{"compound": "Li4HgP2", "space_group": "R-3m", "method": "PET-OMAD-S (machine-learned potential)", "elastic modulus C44 [GPa]": 9.16, "ν_VRH": 0.252}
{"compound": "Zr3PtCu2Al3", "space_group": "P-62m", "method": "MACE-MPA-0 (machine-learned potential)", "elastic modulus C44 [GPa]": 74.62, "ν_VRH": 0.295, "aggregate compressional wave velocity V_P [km/s]": 5.093, "transverse wave speed c_T in a polycrystalline solid [km/s]": 2.747, "Θ_D (elastic) [K]": 353.2}
{"compound": "CoSnSi", "space_group": "F-43m", "method": "PBEsol", "elastic modulus C44 [GPa]": 35.24, "directionally averaged bare plasma frequency [eV]": 5.765, "⟨ρλ⟩ (orientational average) [10⁻¹⁶ Ω m²]": 9.791, "ν_VRH": 0.359, "aggregate compressional wave velocity V_P [km/s]": 5.110, "transverse wave speed c_T in a polycrystalline solid [km/s]": 2.393}
{"compound": "SrCaPtCu", "space_group": "F-43m", "method": "PBEsol", "elastic modulus C44 [GPa]": 23.78, "directionally averaged bare plasma frequency [eV]": 5.080, "⟨ρλ⟩ (orientational average) [10⁻¹⁶ Ω m²]": 13.05, "ν_VRH": 0.315, "aggregate compressional wave velocity V_P [km/s]": 3.422, "transverse wave speed c_T in a polycrystalline solid [km/s]": 1.780}